DFT results

Compound & Case & Theory & Remark & Result \\
\hline
4H-tin(IV) sulfide & gallium at the tin position & HSE06 hybrid DFT & further charges may be stable & ε(+/-) − E$_{v}$ 0.68 eV; E$_{c}$ − ε(+/-) 1.48 eV \\
tetragonal perovskite BTO & molybdenum at the titanium position & r2SCAN with HSE06 band edges & further charges may be stable; By its imaginary polar vibration the perfect crystal would distort at 0 K, and these numbers are for the undistorted form & ε(2+/+) − E$_{v}$ 2.46 eV; E$_{c}$ − ε(2+/+) 0.85 eV; ε(+/-) − E$_{v}$ 2.73 eV; E$_{c}$ − ε(+/-) 0.58 eV \\